Calculated properties

NaZnP [P4/nmm] was studied in PET-OMAD-S (machine-learned potential), where its elastic constant C44 equals 24.98 GPa, its Poisson's ratio (Hill average) equals 0.254, its longitudinal speed of sound in a polycrystal equals 4.776 km/s, its transverse speed of sound in a polycrystal equals 2.742 km/s and its elastic Debye temperature equals 343.7 K.

AgLi [I4_1/amd, #141] was studied in PET-OMAD-S (machine-learned potential), where its elastic constant C44 equals 36.85 GPa, its Poisson's ratio (Hill average) equals 0.312, its longitudinal speed of sound in a polycrystal equals 3.626 km/s, its transverse speed of sound in a polycrystal equals 1.894 km/s and its elastic Debye temperature equals 253.0 K.

TiSiC2 [P3m1, #156] was studied in PET-OMAD-S (machine-learned potential), where its elastic constant C44 equals 65.66 GPa, its Poisson's ratio (Hill average) equals 0.308, its longitudinal speed of sound in a polycrystal equals 8.948 km/s, its transverse speed of sound in a polycrystal equals 4.717 km/s and its elastic Debye temperature equals 693.8 K.

Within PET-OMAD-S (machine-learned potential), KHgAs [P63/mmc] is found to have an elastic constant C44 of 10.87 GPa, a Poisson's ratio (Hill average) of 0.250, a longitudinal speed of sound in a polycrystal of 2.966 km/s, a transverse speed of sound in a polycrystal of 1.712 km/s and an elastic Debye temperature of 183.4 K.